P-copper(I) tetrathiomolybdate, H_i defect, at the allowed chemical potentials that minimize its formation energy by r2SCAN+rVV10 with HSE06 band edges → energy of formation for net charge +1 with the electron chemical potential at the VBM 0.51 eV, energy of formation for net charge 0 with the electron chemical potential at the VBM 1.51 eV, energy of formation for net charge -1 with the electron chemical potential at the VBM 3.55 eV
AgCuHgSiS4 (space group I-4), (112) surface, ending in half a plane of S over S and AgCuHgSi, from the bulk band edges by HSE06 → ionization energy 6.57 eV